Q: What does GFN1-xTB (tight binding) give for GaN (gallium(III) nitride) (+2% uniaxial deformation along [1-100], cell otherwise fixed)?
A: The lowest ω_opt(Γ) (< 0 if imaginary) is 96.92 cm^-1.